Computed values

- Ag2InGaSe4 (I-4), 1 + 1 superlattice: SevenNet-0 (machine-learned potential) volume 27.4 Å³ per atom
- WSeS (R3m), 1 + 1 superlattice: PBE+D3(BJ) volume 18.5 Å³ per atom
- Hf2CN (C2/m, monoclinic): PET-MAD-S 1.6 (machine-learned potential) volume 12.1 Å³ per atom
- HgCuLi2Sb2 (P3m1, trigonal), 2/2 superlattice: PBE+D3(BJ) volume 20.5 Å³ per atom